When CdHgMgS$_{4}$Zn (space group C2, #5) is calculated with PET-OMAD-S (machine-learned potential), the mixing enthalpy with respect to C2 CdHg$_{2}$ZnS$_{4}$ and C2 CdMg$_{2}$ZnS$_{4}$ is 2.512 meV/atom.